[LDA] Ga3RhZr3Ge2 (#189): electronic density of states near the Fermi level (within about 0.2 eV) = 0.763 states/eV per atom
[r2SCAN+rVV10] NiCuV (#187), on the lattice of VPtNi: electronic density of states near the Fermi level (within about 0.2 eV) = 0.853 states/eV per atom, mean magnitude of the group velocity on the Fermi surface = 2.966 10⁵ m/s, spin polarization near the Fermi level = 14.85 %
[LDA] Zn7Ta (#225): electronic density of states near the Fermi level (within about 0.2 eV) = 0.297 states/eV per atom
[r2SCAN+rVV10] IrB (#194): electronic density of states near the Fermi level (within about 0.2 eV) = 0.139 states/eV per atom
[r²SCAN] PtMo2W (#123): electronic density of states near the Fermi level (within about 0.2 eV) = 0.749 states/eV per atom, mean magnitude of the group velocity on the Fermi surface = 6.275 10⁵ m/s
[BEEF-vdW] Ti2Pd3Ag (P4mm), on the lattice of Hf2Pd3Ag: electronic density of states near the Fermi level (within about 0.2 eV) = 0.573 states/eV per atom
[GGA-PBEsol] IrLaYSr2 (#123): electronic density of states near the Fermi level (within about 0.2 eV) = 1.015 states/eV per atom, G_VRH = 16.65 GPa, modulus of elasticity (Hill average) = 43.58 GPa, C11 = 66.85 GPa, C12 = 12.55 GPa, C13 = 22.60 GPa
[GGA-PBEsol] LuNiGa (P-6m2): electronic density of states near the Fermi level (within about 0.2 eV) = 0.714 states/eV per atom, mean magnitude of the group velocity on the Fermi surface = 4.531 10⁵ m/s
[GGA-PBEsol] SnHg7 (#225): electronic density of states near the Fermi level (within about 0.2 eV) = 0.323 states/eV per atom
[GGA-PBEsol] Ti2As3S (#99) (remark: doubtful): electronic density of states near the Fermi level (within about 0.2 eV) = 0.326 states/eV per atom
[OFR2] AuBaGe (#187): electronic density of states near the Fermi level (within about 0.2 eV) = 0.851 states/eV per atom, mean magnitude of the group velocity on the Fermi surface = 3.363 10⁵ m/s
[LAK] Al2Mg2Ca (#139): electronic density of states near the Fermi level (within about 0.2 eV) = 0.418 states/eV per atom
[WC] Sc2Zr4C3 (#12): electronic density of states near the Fermi level (within about 0.2 eV) = 0.696 states/eV per atom
[r²SCAN] AuCaGe (#194): electronic density of states near the Fermi level (within about 0.2 eV) = 0.674 states/eV per atom, unscreened plasma energy averaged over polarisation directions = 5.123 eV, ω_p (basal plane) = 5.031 eV, ħω_p,c = 5.303 eV, direction-averaged resistivity scaling figure of merit (ρ_0λ) = 11.88 10⁻¹⁶ Ω m², basal-plane resistivity scaling figure of merit (ρ_0λ) = 14.01 10⁻¹⁶ Ω m²
[GGA-PBEsol] Y2HfIn3 (P4/mmm): electronic density of states near the Fermi level (within about 0.2 eV) = 0.874 states/eV per atom, G_VRH = 38.23 GPa, modulus of elasticity (Hill average) = 98.18 GPa, C11 = 104.8 GPa, C12 = 51.89 GPa, C13 = 65.18 GPa
[LDA] Bi3GaIn2 (#119): electronic density of states near the Fermi level (within about 0.2 eV) = 0.098 states/eV per atom